Computed values

Within GGA-PBEsol, rhombohedral ordered In0.6Ga0.4As0.2Sb0.8 in R3m is found to have a formation energy from the elements of -0.09 eV atom⁻¹.

Within SevenNet-0 (machine-learned potential), tetragonal FePtNi2 in P4/mmm is found to have a lowest ω_opt(Γ) (< 0 if imaginary) of 53.48 1/cm.

cubic Y3TiO in Pm-3m (on the lattice of Y3ZrO) was studied in r²SCAN, where its calculated Eg equals 0.00 eV.

Within MGGAC, stannite-type copper cobalt tin sulfide (remark: not the ground state) is found to have a magnetic moment per atom of 0.38 μB per atom.